{"compound": "SnZrBr6", "space_group": "R-3, #148", "system": "(11-20) surface, 6.8-Å-thick slab", "method": "HISS", "computed smallest direct gap [eV]": 3.876}
{"compound": "SnSi2N4", "space_group": "Cc, #9", "method": "DFT (r2SCAN)", "lattice constant a [Å]": 6.660, "lattice constant b [Å]": 9.798, "lattice constant c [Å]": 5.827}
{"compound": "Ru3PtAl4", "space_group": "R-3m", "system": "neutral Al-on-Ru antisite (14-fold site), 32-atom cell, from the pure elements", "method": "LAK", "remark": "doubtful: it includes the strain energy of another functional's geometry", "defect formation energy [eV]": 0.96}
{"compound": "BaAuSb", "space_group": "P6_3/mmc, #194", "system": "Y replacing Ba (Y_Ba), 1/8 substitution", "method": "hybrid DFT (HSE06)", "computed gap between filled and empty levels [eV]": 0.000}
{"compound": "YRu2CP", "space_group": "C2/c, #15", "method": "BEEF-vdW", "density of states within about 0.4 eV of the Fermi level [states/eV per atom]": 0.370}
{"compound": "SnGe4Si9", "space_group": "R3m", "system": "neutral Si-on-Ge antisite (next to 1 Si and 3 Sn), 42-atom cell, from the pure elements", "method": "DFT-PBEsol", "defect formation energy [eV]": 0.03}
{"compound": "TaWGe", "space_group": "P31m, #157", "method": "rev-vdW-DF2", "density of states within about 0.4 eV of the Fermi level [states/eV per atom]": 0.422}
{"compound": "K2NiF4-type Ca2SiO4", "space_group": "I4/mmm, #139", "method": "PBE0", "computed widest gap near the Fermi level [eV]": 6.898, "computed gap between filled and empty levels [eV]": 6.898}
{"compound": "Mg3Y3PtSi2", "space_group": "P-62m, #189", "system": "(10-10) surface, 12.4-Å-thick slab", "method": "r²SCAN+SOC", "work function [eV]": 2.90}
{"compound": "In2Al2BAs5", "space_group": "R3m", "system": "Hf substituting for In (site 2 of 2), 1 in 8", "method": "DFT (LDA)", "remark": "doubtful: it includes the strain energy of another functional's geometry", "substitution energy [eV]": 0.23}
{"compound": "Sr2Pt3Sn", "space_group": "R-3m, #166", "system": "K replacing Sr (K_Sr), 1/8 substitution", "method": "OFR2", "substitution energy [eV]": 1.29}
{"compound": "Ti4N3", "space_group": "R-3m, #166", "system": "(11-20) surface, 7.4-Å-thick slab", "method": "hybrid DFT (HSE06)", "density of states within about 0.2 eV of the Fermi level [states/eV per atom]": 0.300}